formula, space group, system, functional, remark, result
Ge-doped tetragonal Hf0.5Zr0.5O2 (P42/nmc) with 6.25% of the cation sites substituted, -, "+1% biaxial strain relative to the polar phase's (111) plane, lowest-energy orientation for this phase, one Hf15Zr15Ge2O64 SQS cell", r²SCAN+rVV10, "the tetragonal cell is distorted, and is tetragonal only on average", "average dynamical charge of Ge, Born (transverse) 3.89 e; average dynamical charge of Hf, Born (transverse) 5.26 e; average dynamical charge of Zr, Born (transverse) 5.35 e; average dynamical charge of O, Born (transverse) -2.61 e"
ferroelectric Pca2_1 ZrO2(001) film sandwiched between Rh(111) electrodes under short-circuit conditions, -, "thickness 8 cation planes, fcc-Rh strained in plane to the ferroelectric, atomically sharp interfaces, monodomain, polarization with respect to the cubic fluorite phase", r²SCAN+rVV10, not checked against measurements, lowest eigenvalue of the in-plane strain tensor of the electrode matched to the film (tension positive) -5.0 %; maximum principal strain of the electrode matched to the film (tensile positive) 3.8 %
interstitial N2 in low-density a-InGaZnO4 (5.53 g/cm³), -, "site next to a void, relaxing at q = 0 to an N2 molecule with no N–metal bonds, Fermi level at the CBM, referenced to gas-phase N2", HSE06 (relaxed in HSE06), a learned potential made the glass; not checked against measurements; without dispersion; one site in one model, formation energy of the defect in the 0 charge state 0.81 eV
gas-phase dissociative ionization e⁻ + SiCl(OMe)3 → SiCl(OMe)2 + OCH3⁺ (rearranged) + 2 e⁻, -, -, ωB97M-V//ωB97X-D3(BJ), not checked against measurements, thermodynamic energy threshold E_thr at 0 K 12.44 eV
gas-phase dissociative ionization e⁻ + Me2C=CH2 → CH3C(CH)CH3⁺ (rearranged) + H + 2 e⁻, -, parent molecule: isobutene, ωB97M-V//ωB97X-D3(BJ), -, thermodynamic energy threshold E_thr at 0 K 11.72 eV
CH2CHCHCH on Ru(10-15), -, -, rev-vdW-DF2, -, net charge of the adsorbed species by Bader analysis -0.77 e; Δφ on adsorption at 1.35 nm² per adsorbate -0.37 eV; upper end of the adsorbate's harmonic vibrational spectrum 3045 cm^-1
amorphous phase of In-Ga-Zn-O with 4:1:1 cation stoichiometry, -, "In atom (bonded to 5 O; 3.09 Å from the defect) at interstitial H (charge -1; as H on metal; nearest metals In at 1.9 Å, In at 2.0 Å, Ga at 2.8 Å, In at 3.0 Å and In at 3.1 Å)", r2SCAN, "such values missed their lab check, which had only other elements; a learned potential made the glass; usually not the lowest form at this charge", ¹¹⁵In quadrupolar coupling constant C_Q -172 MHz; EFG tensor asymmetry 0.86
Ni2GeP, Pbcm, "r²SCAN geometry, cell setting with c < b < a", r2SCAN, -, mean Fermi velocity v_F 6.26 ×10⁵ m/s
monoclinic HfO2, -, "hydrogen interstitial complexed with the nitrogen interstitial (H_i–N_i), charge -1, spin 1/2, about C1 symmetry, nucleus: Hf with 7 O at 2.05 to 2.36 Å and 1 N at 2.32 Å, 2.32 Å from the atom with the most spin", PBEsol on HSE06 geometries, this charge is never the stable one, atomic spin population (Voronoi partitioning) 0.032 electrons
gas-phase reaction IF5 → IF4 + F, -, -, CCSD(T)//PBE0-D3(BJ), not checked against measurements, bond strength as the dissociation enthalpy at T = 298 K 382.0 kJ/mol
amorphous phase of In-Ga-Zn-O with 2:1:2 cation stoichiometry, -, "Zn atom (bonded to 4 O at 1.95 to 2.12 Å), sample 4, generated by quenching, no defect introduced", HSE06 on r²SCAN geometries, such values missed their lab check; a learned potential made the glass, nuclear quadrupole coupling constant C_Q of ⁶⁷Zn 21.7 MHz
bare Si(100) in the p(2×2) buckled-dimer reconstruction, -, "surface Si atom (bonded to 3 Si, and to Si of the adsorbate; 0.3 Å below the adsorbate-free surface's top heavy atom) beside reacted SiHCl3 (split into Cl2HSi (on Si) and Cl (on Si)), surface concentration Γ = 0.85 nm⁻²", r²SCAN on r²SCAN+rVV10 geometries, other products may be lower, "Bader charge on Si in the ground state 0.28 e; Bader atomic charge q(Si) in the core-hole final state, hole charge counted -1.47 e"
"methylated amorphous SiO2 (a model of SiOCH), with 2.8 Si-CH3 and 1.4 OH per nm²", -, "reaction O-H* + BuCCH → O-(BuCCH·H)* (BuCCH = 1-hexyne), 1.45 nm² cell", r²SCAN+rVV10, this method missed its lab check on barriers; one patch of a glass that a learned potential made; the slab may have a lower form, barrier height measured from the adsorbed state 2.03 eV; E_TS − E(separated reactants) 1.26 eV
WSi2, I4/mmm, "randomly located oxygen interstitial defects (O_i), 12.2 defects per 100 lattice sites, static lattice, directionally averaged", PBEsol + Kubo-Greenwood, "not checked against measurements; the true value may be far higher, owing to localization; the host has few or slow carriers, so it may be off severalfold", electrical resistivity in the T → 0 limit 674 μΩ cm; residual electrical resistivity normalized by defect concentration 55 μΩ cm per % of sites
"near-interface dangling-bond defect on a Si atom bonded to three C atoms, in SiO2 on the polar (0001)/(000-1) surfaces of 4H-SiC", -, "in the 4H-SiC, 0.8 Å away from interface 1 with SiO2, Si face (0001)", TASK, one site in one model; the same calculation in HSE06 failed its lab check, +1/0 trap level above the valence band edge of 4H-SiC 1.47 eV
gas-phase dissociative electron attachment e⁻ + RhCp(C2Me2) → Rh(C2Me2) + Cp⁻, -, C2Me2: 2-butyne, PBE0-D3(BJ)//ωB97X-D3(BJ), not checked against measurements, thermodynamic energy threshold E_thr at 0 K 1.99 eV